First-principles data

Sc3Ge5 (Fdd2, No. 43) | r²SCAN | mean Bader basin volume (Sc) 11.8 Å³ | mean Bader basin volume (Ge) 22.8 Å³
GaAg2Sr (Pnma, No. 62) | r²SCAN | permittivity at 633 nm (ε1) -5.1 | permittivity at 633 nm (ε2) 22
ZnRuCa (Imma, No. 74) | r²SCAN | elastic constant (C44) 61.9 GPa | elastic constant (C55) 47.6 GPa | elastic constant (C66) 40.2 GPa
SnPd4Ti (C2/m, No. 12) | r²SCAN | electrons per atom (filled shells, Sn 5p) 2.8 | band centre from the Fermi level (filled shells, Sn 5p) -3.85 eV
cubic Laves phase Os2U | r²SCAN | absorption of a small sphere in water (400 to 700 nm) 10 μm²/μm³ | absorption of a small sphere in water (700 to 1350 nm) 2.7 μm²/μm³
AgHfB (P-3m1, No. 164) | r²SCAN | computed band gap 0.00 eV
SnCu5Y12 (Immm, No. 71) | r²SCAN | magnetisation 0.019 T | spin polarisation at Fermi level 4 %
PdZnP2O7 (Imma, No. 74) | r²SCAN | electrons per atom (filled shells, Zn 3d) 9.9 | band centre from the valence band top (filled shells, Zn 3d) -6.24 eV | electrons per atom (filled shells, Pd 4d) 8.6 | band centre from the valence band top (filled shells, Pd 4d) -3.02 eV | electrons per atom (filled shells, P 3p) 1.0 | band centre from the valence band top (filled shells, P 3p) -7.55 eV
Li2MgCdCl6 (R3) | r²SCAN | nearest neighbours (Li–Cl) 2.49 Å | nearest neighbours (Mg–Cl) 2.49 Å | nearest neighbours (Cd–Cl) 2.59 Å
cubic K3Bi (Fm-3m) | r²SCAN+rVV10 | computed least direct gap 0.79 eV | computed band gap with spin-orbit coupling 0.38 eV
Ga2BiSbO8 (Cmmm, No. 65) | r²SCAN | field gradient Vzz (Bi) 29.3 ×10²¹ V/m² | field gradient's asymmetry (Bi) 0.84 | quadrupole coupling size (Bi) 299 MHz | highest NQR line (Bi) 46.8 MHz | field gradient Vzz (Ga) -3.32 ×10²¹ V/m² | field gradient's asymmetry (Ga) 0.20
Ba2MgSnS5 (Cmc21) | r²SCAN+rVV10 | computed least direct gap with spin-orbit coupling 0.64 eV
BiZnSr2Sb (Cmc2_1, No. 36) | r²SCAN+rVV10 | electrons per atom (filled shells, Zn 3d) 10 | band centre from the valence band top (filled shells, Zn 3d) -7.31 eV | electrons per atom (filled shells, Bi 6s) 1.8 | band centre from the valence band top (filled shells, Bi 6s) -10.59 eV | electrons per atom (filled shells, Bi 6p) 4.8 | band centre from the valence band top (filled shells, Bi 6p) -1.74 eV
AlNi2Tb2 (Immm, No. 71) | r²SCAN | shear modulus 37.1 GPa | Young's modulus 98.6 GPa | Poisson ratio 0.33 | density 8.25 g/cm³ | hydrostatic bulk modulus 96.1 GPa | universal anisotropy index 0.57
Pu2PCl2 (R-3m, No. 166) | r²SCAN+rVV10 | volume 26.4 Å³/atom
AlAu2Sr (Pnma, No. 62) | r²SCAN | quadrupole coupling size (Al) 7.33 MHz | highest NQR line (Al) 2.20 MHz
Ba3SeS2 (Immm, No. 71) | r²SCAN+rVV10 | electron density of states mass 1.0 m_e | effective density of conduction states at 300 K 2.6e+19 per cm³ | distance to the next conduction band 0.44 eV | hole mass 0.91 m_e | hole density of states mass 2.1 m_e | effective density of valence states at 300 K 7.8e+19 per cm³
Mn2RhSi (F-43m) | r²SCAN | states at the Fermi level 0.75 per eV per atom
KNiPS4 (P42/mnm) | r²SCAN+rVV10 | band centre from the valence band top (filled shells, S 3p) -3.38 eV
Hf4BiSbP2 (P-6m2) | r²SCAN | interband ε2 (3 eV) 15 | interband ε2 (5 eV) 9.0
MnCaRb2Cl6 (Fm-3m, No. 225) | HSE06 | computed band gap 5.71 eV
In3Se2S2 (C2/m, No. 12) | r²SCAN | nearest neighbours (In–S) 2.66 Å | nearest neighbours (In–Se) 2.70 Å
V2NbCsO8 (P2_1/m, No. 11) | r²SCAN | electron mass (along b) 2.2 m_e | electron mass (at 17° from c) 6.0 m_e | electron mass (at 17° from the normal to the bc plane) 8.4 m_e
NiFr2Po2 (Immm, No. 71) | r²SCAN+rVV10 | distance to the next valence band 0.30 eV